formula & case & functional & remark & core-level Al 2p3/2 binding-energy shift (relative to the substrate's own line) [eV] \\
\hline
clean α-Al2O3(0001) surface & surface Al atom (bonded to 3 O, and to Cl of the adsorbate; 0.5 Å above the adsorbate-free surface's top heavy atom) beside the adsorbed product of the step SiMe3Cl → SiMe3* + Cl*, θ = 0.73 nm⁻² & PBEsol ΔSCF on r²SCAN+rVV10 geometries & its lab check passed, but had no case like this; the product may have lower forms & -0.67 \\